Simulation summary

Q: What does DFT-HSE06 give for Y-substituted wurtzite AlN (16.7% of all cation sites) with substitution limited to every second c-plane cation layer (unstrained Al₄₀Y₈N₄₈ supercell) (remark: the same calculation in r2SCAN+rVV10 missed its lab check)?
A: The electromechanical coupling coefficient k_t² is 8.9 %.

Task: estimate the DFT-r2SCAN result for wurtzite AlN co-doped with Mg (8.33% of cation sites) and Zr (8.33% of cation sites) ((0001)-oriented film at +2% biaxial strain, single Al₄₀Mg₄Zr₄N₄₈ special quasirandom structure) (remark: the same calculation in r2SCAN+rVV10 missed its lab check).
Answer: electromechanical coupling coefficient k_t² 17.6 %

Task: estimate the DFT (LDA) result for wurtzite AlN co-doped with Li (12.5% of cation sites) and P (12.5% of cation sites) (zero external stress, random alloy modelled by one Al₃₆Li₆P₆N₄₈ SQS) (remark: the same calculation in r2SCAN+rVV10 missed its lab check).
Answer: electromechanical coupling coefficient k_t² 11.6 %

Q: What does DFT-PBEsol give for w-GaN:Y with Y at 50% of cation sites (zero external stress, random alloy modelled by one Ga₂₄Y₂₄N₄₈ SQS) (remark: not checked against measurements)?
A: The electromechanical coupling coefficient k_t² is 21.0 %.

Q: What does DFT-PBEsol give for wurtzite AlN co-doped with Li (2.08% of cation sites) and Si (4.17% of cation sites) (zero external stress, random alloy modelled by one Al₄₅Si₂LiN₄₈ SQS) (remark: the same calculation in r2SCAN+rVV10 missed its lab check)?
A: The electromechanical coupling coefficient k_t² is 7.8 %.

Q: What does r²SCAN+rVV10 give for wurtzite AlN with Er on 25% of the cation sites (stress-free, one quasi-random Al36Er12N48 cell) (remark: this method missed its lab check)?
A: The electromechanical coupling coefficient k_t² is 11.8 %.

Task: estimate the DFT-PBEsol result for wurtzite Al₀.₆₇Sc₀.₃₃N with 2.08% of the anions replaced by As (zero external stress, random alloy modelled by one Al₃₂Sc₁₆N₄₇As SQS) (remark: the same calculation in r2SCAN+rVV10 missed its lab check).
Answer: electromechanical coupling coefficient k_t² 20.6 %

Task: estimate the r²SCAN+rVV10 result for wurtzite Al0.75Sc0.25N with Mg on 2.08% of the cation sites and Hf on 2.08% of the cation sites (stress-free, one quasi-random Al34Sc12HfMgN48 cell) (remark: this method missed its lab check).
Answer: electromechanical coupling coefficient k_t² 16.4 %

Q: What does DFT-PBEsol give for wurtzite-structure GaN with 12.5% cation-site occupancy by germanium and 4.17% charge-compensating metal-site vacancies (zero external stress, random alloy modelled by one Ga₄₀Ge₆N₄₈ SQS) (remark: not checked against measurements)?
A: The electromechanical coupling coefficient k_t² is 1.7 %.

Q: What does DFT-PBEsol give for wurtzite AlN co-doped with Zn (8.33% of cation sites) and Si (8.33% of cation sites) ((0001)-oriented film at -3% biaxial strain, single Al₄₀Zn₄Si₄N₄₈ special quasirandom structure) (remark: the same calculation in r2SCAN+rVV10 missed its lab check)?
A: The electromechanical coupling coefficient k_t² is 2.5 %.

Q: What does DFT (LDA) give for ZnS in the B4 (wurtzite) structure (no applied stress or strain) (remark: not checked against measurements)?
A: The electromechanical coupling coefficient k_t² is 0.3 %.

Q: What does r²SCAN+rVV10 give for w-AlN:Sc with Sc at 16.7% of cation sites ((0001)-oriented film at -2% biaxial strain, single Al₄₀Sc₈N₄₈ special quasirandom structure) (remark: this method missed its lab check)?
A: The electromechanical coupling coefficient k_t² is 6.5 %.

Task: estimate the DFT (LDA) result for w-Al₀.₇₅Sc₀.₂₅N:Y with Y at 8.33% of cation sites ((0001)-oriented film at -1% biaxial strain, single Al₃₂Sc₁₂Y₄N₄₈ special quasirandom structure) (remark: the same calculation in r2SCAN+rVV10 missed its lab check).
Answer: electromechanical coupling coefficient k_t² 17.2 %

Task: estimate the DFT (LDA) result for w-AlN:B with B at 4.17% of cation sites ((0001)-oriented film at +3% biaxial strain, single Al₄₆B₂N₄₈ special quasirandom structure) (remark: the same calculation in r2SCAN+rVV10 missed its lab check).
Answer: electromechanical coupling coefficient k_t² 17.2 %

Q: What does r²SCAN+rVV10 give for wurtzite AlN co-doped with Zn (12.5% of cation sites) and Zr (12.5% of cation sites) (zero external stress, random alloy modelled by one Al₃₆Zn₆Zr₆N₄₈ SQS) (remark: this method missed its lab check)?
A: The electromechanical coupling coefficient k_t² is 12.2 %.

Q: What does r²SCAN+rVV10 give for wurtzite AlN co-doped with Mg (4.17% of cation sites) and Ta (2.08% of cation sites) (zero external stress, random alloy modelled by one Al₄₅Mg₂TaN₄₈ SQS) (remark: this method missed its lab check)?
A: The electromechanical coupling coefficient k_t² is 8.0 %.